Calculated properties

* BrH₂ISr₂ (P4mm): DFT-LDA static dielectric constant 9.0
* Ag₂B₂SeTe₃ (C2): DFT (r2SCAN) static dielectric constant 11.4
* TlAsF6 (R-3): DFT (r2SCAN) static dielectric constant 9.0
* ScNbO4 (C2/m): r2SCAN+D3(BJ)-ATM static dielectric constant 20.9
* HgLi₂Se₂ (I4/mmm): DFT (PBEsol) (remark: doubtful) static dielectric constant 11.4
* CaGaInS₂Te₂ (P1): DFT (PBEsol) static dielectric constant 12.8
* CaOCl (C2/m): DFT (PBEsol) static dielectric constant 6.1
* AuPSr₂ (Fm-3m): DFT (PBEsol) (remark: doubtful) static dielectric constant 42.9
* CdGa₄P₄Se (R3m), +1% [0001] uniaxial strain, lateral dimensions fixed: DFT (PBEsol) (remark: doubtful) static dielectric constant 13.0
* K₂MgTe₂ (Ibam): DFT (PBEsol) static dielectric constant 8.4
* CuInSiS4 (I-4), -1% biaxial strain in the (001) plane: DFT (PBEsol) static dielectric constant 10.0
* HP3-silicon(IV) sulfide, strained +3.38% in shear between [110] and [001]: DFT (PBEsol) static dielectric constant 7.9
* NaLiH4O2BrI (Pm), at 4 GPa: r2SCAN+D3(BJ) static dielectric constant 6.7
* CaO₅Zn₄ (C2/m): DFT (PBEsol) static dielectric constant 46.1
* AgClSSr (P4/nmm): DFT (PBEsol) (remark: doubtful) static dielectric constant 27.6
* Ag₅Ba₂LaSSe₅ (Cm), (010)-plane biaxial strain: -0.5%: DFT (PBEsol) (remark: doubtful) static dielectric constant 15.8
* Lu₂MgO₄ (Fd-3m): DFT (PBEsol) static dielectric constant 13.6
* Br₅Ca₂ClInTl (P1): DFT (PBEsol) static dielectric constant 11.6
* Ag₃Rb₃Sb₂ (R-3m): DFT (PBEsol) static dielectric constant 13.2
* Na₇O₆Ta (R3): DFT (PBEsol) static dielectric constant 12.3
* LiICl2 (P63/mmc): PBEsol+D4 (remark: doubtful) static dielectric constant 11.2
* AlAsGaIn₂P₃ (Cm), (010)-plane biaxial strain: +0.5%: DFT (r2SCAN) static dielectric constant 12.1
* Al2S2Se (Immm): DFT (PBEsol) static dielectric constant 24.2
* CdS (R3m): DFT (r2SCAN) static dielectric constant 9.0 [experiment: CdS (hexagonal, P63mc): static permittivity = 8.9 (single crystal)]
* HgMg₃Se₃Te (R3m): DFT (PBEsol) (remark: doubtful) static dielectric constant 10.5
* O₅SSrTa₂ (Cm): DFT (PBEsol) static dielectric constant 18.8
* CdMg₂Se₄Zn (Cm): DFT (PBEsol) static dielectric constant 8.8
* BaN₂Si (I-42d), (110)-plane biaxial strain: +1.6%: DFT (r2SCAN) static dielectric constant 27.5
* Ga₄P₄SZn (R3m), (11-20)-plane biaxial strain: +1%: DFT (r2SCAN) static dielectric constant 11.1
* lutetium orthoarsenate (LuAsO₄) (P2/c), at the lattice parameters of LuVO₄: DFT (PBEsol) static dielectric constant 17.6
* ordered Mg₀.₄Cd₀.₆S (R3m), biaxially strained by +1.5% in the (0001) plane, cell otherwise fixed: DFT (r2SCAN) static dielectric constant 8.1
* CaClO₂Sb (P2₁/m), (001)-plane biaxial strain: -2%: DFT (r2SCAN) static dielectric constant 11.0